Calculated properties

Hf at the fcc Cu Σ17(410)[001] symmetric tilt grain boundary, one solute atom per 0.79 nm² / DFT (PBEsol) (remark: only its sign in r2SCAN was checked against measurements) / Rice-Wang change in work of separation per solute atom, solute left in its as-cleaved position (negative if embrittling) 1.39 eV